Simulation summary

LDA predicts that the perovskite compound SrTiO₃ ((110) film at 0% biaxial strain, space group Cm, pseudocubic axes a ≤ b) (remark: not checked against measurements; functionals disagree on how polar it is; its symmetry isn't settled; omits the quantum motion that keeps real SrTiO3 non-polar) has a mean polar displacement Δ_Ti along a of 0.001 Å, a site-averaged Ti polar displacement δb of 0.000 Å and an average Ti polar off-centering along c of 0.007 Å.